Calculated properties

At the DFT-PBE level, YLa3O6 in Cm shows a theoretical direct gap Eg,dir of 3.968 eV. At the SCAN level, TiZrPb2O6 in Pmm2 (remark: doubtful) shows a direction-averaged hole mass mh (harmonic mean) of 0.537 mₑ. According to MACE-MPA-0 (machine-learned potential), Sn3HfSe8 in Cmmm has an isotropic shear modulus μ (Hill approximation) of 8.91 GPa, a Hill-averaged Young's modulus of 24.90 GPa, a Poisson's ratio (Hill) of 0.397, a longitudinal acoustic velocity (polycrystalline average) of 2.946 km s⁻¹, an isotropic aggregate VS of 1.216 km s⁻¹ and a θD from the mean sound velocity of 136.9 K. At the MACE-MPA-0 (machine-learned potential) level, Al2CoFeAs2 in R-3m ((11-20) plane strained biaxially by +2%) shows a strain-induced change in total energy of 4.221 meV/atom and an average in-plane stress (σxx + σyy)/2 (tensile > 0) of 2.153 GPa.